Task: estimate the PBEsol result for ScInO3 in P63/mmc.
Answer: lattice constant a 3.431 Å, lattice constant c 12.54 Å, density 5.399 g/cm³ and mean distance to the nearest neighbour 2.082 Å

Task: estimate the MACE-MPA-0+D3(BJ) (machine-learned potential) result for zincblende aluminium phosphide.
Answer: volume 20 Å³ per atom

As measured, ZnTe (F-43m) has a band gap of 2.28 eV (zincblende, 300 K).
Task: estimate the PBE result for ZnTe in F-43m.
Answer: calculated band gap 1.1 eV

Q: What does PBE+U give for Li2TiO3 (lithium metatitanate) in Immm?
A: The calculated smallest direct gap is 2.751 eV.

Task: estimate the PBEsol result for PbSiGe2 in P3m1.
Answer: density of states within about 0.2 eV of the Fermi level 0.135 states/eV per atom

Q: What does HSE06 give for cubic perovskite potassium trifluorozincate in Pm-3m (-2.4% [001] uniaxial strain, lateral dimensions fixed)?
A: The calculated smallest direct gap is 7.576 eV.

Q: What does PBE give for ordered Cd0.5Hg0.5Se in C2?
A: The volume is 27 Å³ per atom.

Task: estimate the PBEsol result for In3P2Sb in P3m1.
Answer: elastic constant C44 22.82 GPa, Poisson's ratio (Hill average) 0.300, Vickers hardness (empirical estimate) 3.854 GPa, longitudinal speed of sound in a polycrystal 4.162 km/s, transverse speed of sound in a polycrystal 2.223 km/s and elastic Debye temperature 242.6 K